r2SCAN+rVV10 predicts that a surface Rh atom (bonded to 9 Rh, and to F of the adsorbate; level with the adsorbate-free surface's top heavy atom; one of 5 alike) beside the adsorbed product of the step WF6 → WF5* + F* on bare Rh(111) (coverage 1.01 per nm²) (remark: the product may have lower forms) has a shortest bond length Rh-Rh of 2.63 Å, a longest bond length Rh-Rh of 2.72 Å and a bond length Rh-F (to the adsorbate) of 2.24 Å.